Computed values

Within r2SCAN+rVV10, the reaction HfCl4 → HfCl3* + Cl* at a full inhibitor layer of pinacolborane (bound by HBpin + H* → BC6H12O2* + H2; 3.3 per nm²), less one molecule per cell, on amorphous HfO2 film surface with an areal OH density of 6.7/nm² (in-plane cell area 1.19 nm²) (remark: one patch of a glass that a learned potential made) is found to have a shorter of the two Hf-O distances involved in the reaction at the transition state of 2.17 Å, a longer of the two reacting Hf-O distances at the TS of 2.30 Å, a shorter of the two Cl-Hf distances involved in the reaction at the transition state of 2.53 Å and a longer of the two reacting Cl-Hf distances at the TS of 3.35 Å.